Simulation summary

According to transition-state theory on optB88-vdW//r²SCAN+rVV10, the reaction WCl4* + H2 → WHCl3* + HCl on amorphous SiO2 with 4.1 OH nm⁻² after the reaction O-H* + WCl5 → O-WCl4* + HCl (1.45 nm² surface unit cell, gas-phase pressure of 10 Pa) (remark: not checked against measurements; one patch of a glass that a learned potential made; the precursor's own reaction is doubtful; the slab has a lower form) has a Arrhenius activation energy of desorption of the gaseous product (250 °C) of 0.46 eV and a log10 of the rate constant of desorption of the gaseous product in s⁻¹ (250 °C) of 10.9. At the transition-state theory on HSE06-D3(BJ)//r²SCAN+rVV10 level, the reaction Cl* + Hf(MeCp)2Me(OMe) → Me* + Hf(MeCp)2Cl(OMe) (Hf(MeCp)2Me(OMe) = methoxo(methyl)bis(methylcyclopentadienyl)hafnium) on chlorinated (-111) surface of monoclinic HfO2 with terminal and bridging Cl coverages of 2.3 and 6.9 nm⁻², respectively (1.31 nm² surface unit cell, gas-phase pressure of 10 Pa) (remark: not checked against measurements; includes the strain of a crowded layer) shows a Arrhenius activation energy of desorption of the gaseous product (250 °C) of 0.76 eV and a log10 of the rate constant of desorption of the gaseous product in s⁻¹ (250 °C) of 10.7.